When a substitutional nitrogen impurity (N_O) in low-density (4.75 g cm⁻³) amorphous InGaZnO4 (where the host O had one 1.86 Å bond to Ga and three bonds to Zn of 1.96, 2.00 and 2.07 Å) is calculated with HISS (remark: a learned potential made the glass; not checked against measurements, and a related check on crystals missed; a single hole may be bound too weakly; one site in one model), the transition level below conduction band (+1/0) is 1.84 eV, the transition level below conduction band (0/-1) is 1.46 eV, the transition level above valence band (+1/0) is 1.20 eV and the transition level above valence band (0/-1) is 1.58 eV.